Calculated properties

We ran r2SCAN+rVV10 with HSE06 band edges on the Al(100)/ZnSb2O6(100) interface (remark: this method failed a lab check: a barrier's change between two metals on one substrate) and found that its Schottky barrier to the conduction band is -0.678 eV and its Schottky barrier to the valence band is 3.49 eV. When AuBr(001) on an AlSb(110) substrate is calculated with r2SCAN+rVV10, the W_sep is 0.484 J/m2, the shortest film–substrate distance is 2.45 angstrom and the interface dipole Δ is -0.252 eV. We ran r2SCAN+rVV10 with HSE06 band edges on CuInSe2(110) covered by CaHI(001) and found that its valence band offset (CaHI relative to CuInSe2) is -1.34 eV and its conduction band offset (CaHI relative to CuInSe2) is 1.83 eV. We ran r2SCAN+rVV10 on PdSi(101) on a Ti4O5(100) substrate and found that its W_sep is 2.40 J/m2, its shortest film–substrate distance is 2.50 angstrom and its contact potential difference is 2.06 eV.